IrSbS (Pca21) | r2SCAN, without spin-orbit coupling, over all directions | mean electron effective mass 0.68 electron masses